DFT results

ωB97M-V/SMD//B3LYP-D4 predicts that the transition state in the aqueous cleavage of the Ge-H bond of Ge(SiH3)3-H (a cluster model of SiGe) by HF2⁻ (3 further explicit waters, etchant at 1 mol/L, direct path with no adduct; at this point: Ge-F forms, Ge-H breaks and H transfer) has a Wiberg bond index of the Ge–H bond to the leaving group of 0.33, a q_IAO(central Ge) of 0.20 e, an IAO partial charge of the leaving hydrogen atom of -0.25 e and a WBI(Ge–F, forming) of 0.34.
LAK on r2SCAN geometries predicts that an O atom (bonded to 2 Ga and 1 Zn at 1.84 to 1.98 Å) in amorphous InGaZnO4 of low density (5.53 g/cm³) (defect-free, quenched sample 4) (remark: such values missed their lab check; a learned potential made the glass) has an electric quadrupole coupling constant C_Q of the O-17 nucleus of 4.48 MHz.
r2SCAN gives the Al-Na pair (Al_Si–Na_i) in alpha-quartz SiO2 (C1 geometry, q = 0) an interatomic distance d_Al–O from the defect Al, averaged over 4 adjacent O atoms of 1.737 Å and a net integrated spin magnetization of 0 Bohr magnetons.
RPBE//rev-vdW-DF2 predicts that the reaction RuCl2(CO)3* + Si(CH3)3* → RuCl(CO)3* + SiCl(CH3)3* on Ru(0001) (remark: this method puts whole depositions too far uphill) has a reaction energy with each species adsorbed separately of -0.11 eV.
HSE06 predicts that the vacancy-vacancy pair (V_Ge–V_Si) in zinc-blende SiGe (space group #216) (chemically ordered alloy, most stable configuration at every charge state) (remark: the spin is unsure; it may have changed its form; not checked against measurements) has a formation energy shift for q = -3 at EF = EV under -2% in-plane biaxial strain on (001), energetically preferred orientation of -1177 meV and a ΔE_form (-1% strain, uniaxial stress ∥ [110], q = -3, EF at VBM, most stable orientation) of -501 meV.
B3LYP-D4/C-PCM predicts that Si–O bond cleavage in Si(OH)3-OTi(OH)3 (titanium silicate cluster model) by HF2⁻ in aqueous solution (3 additional explicit H₂O, etchant at 1 mol L⁻¹, associative reaction path) (remark: this method missed its lab check; the metal has fewer neighbors than in many solids, so may react far more easily than its film; the metal may hold too few waters; forms with a further bridge, which can be much lower, were left out) has a Gibbs free energy increase at 25 °C between the two points that define the ωB97M-V barrier of 57.1 kJ/mol.
RPBE on r2SCAN geometries gives Co at the C position (Co_C) in MoC (space group #187) (remark: not checked against measurements) a Co impurity formation energy, referenced to bulk Co and diamond of 4.78 eV.
r2SCAN+rVV10 predicts that N2 adsorbed on hydroxylated monoclinic HfO2(-111), with 2.3 terminal OH and 2.3 bridging OH per nm² (coverage 0.76 per nm², intact) has an adsorption-induced deformation energy of the surface of 0.02 eV, a ΔE_def of the adsorbate of 0.00 eV, an interaction term of the adsorption energy, with adsorbate and surface in their deformed geometries of -0.41 eV, a nonlocal dispersion component of E_ads of -0.14 eV, a ΔZPE of adsorption of 0.04 eV and a highest harmonic vibrational frequency of the adsorbate of 2435 cm^-1.